Relaxed structures from a DFT study of the gas-phase ligand exchange AlH(CH3CH(CH3)O)(CH3) + AlH3 → AlH2(CH3CH(CH3)O) + AlH2(CH3)

They can include metastable forms and fragments. Learned potentials proposed many of the starting structures.

The reactants' complex (2 Al, 4 C, 14 H and 1 O atoms, singlet), relaxed in ωB97X-D3(BJ):
21
pbc="F F F"
Al -0.145 0.655 1.676
C 1.21 -0.309 2.685
H 1.297 0.068 3.718
H 2.205 -0.228 2.216
H 0.964 -1.383 2.755
C -0.819 -1.783 -0.417
H 0.198 -2.198 -0.341
H -1.428 -2.453 -1.043
H -1.27 -1.767 0.589
C -0.777 -0.386 -1.017
H -1.799 0.031 -1.051
C -0.164 -0.347 -2.407
H 0.867 -0.732 -2.383
H -0.754 -0.96 -3.106
H -0.146 0.682 -2.802
O 0.001 0.46 -0.149
H -1.674 0.749 2.094
Al 0.497 2.207 -0.417
H 0.433 2.276 1.317
H 2.001 2.373 -0.881
H -0.698 3.047 -1.036

An intermediate (2 Al, 4 C, 14 H and 1 O atoms, singlet), relaxed in ωB97X-D3(BJ):
21
pbc="F F F"
Al -0.805 -0.932 -1.231
C -0.697 -2.334 0.371
H -0.633 -2.446 1.471
H -1.072 -3.287 -0.03
H 0.377 -2.258 0.108
C 1.509 0.752 0.926
H 1.758 1.56 1.633
H 0.939 -0.011 1.478
H 2.448 0.299 0.568
C 0.704 1.287 -0.256
H -0.246 1.705 0.134
C 1.446 2.392 -1
H 0.845 2.752 -1.848
H 1.659 3.243 -0.334
H 2.4 2.005 -1.394
O 0.416 0.24 -1.165
H -1.05 -1.787 -2.525
Al -2.293 -1.038 0.859
H -1.85 -0.005 1.971
H -2.263 -0.204 -0.647
H -3.593 -1.933 0.912
